Computed values

Calculations on Pb2Sn2MgTe5 (space group R3m) with r2SCAN+SOC yield a heat of formation of -0.45 eV atom⁻¹.
Calculations on rhombohedral ScCuSeTe (space group R-3m) with HSE06 hybrid DFT yield a calculated minimum vertical band gap of 1.925 eV.